DFT results

a learned potential, Reuss's bound at 300 K, on a structure that the potential relaxed and DFT didn't predicts that Ir5Zn2AlB2 in P4/mbm has a Reuss bulk modulus at 300 K from a machine-learning interatomic potential of 241.6 GPa.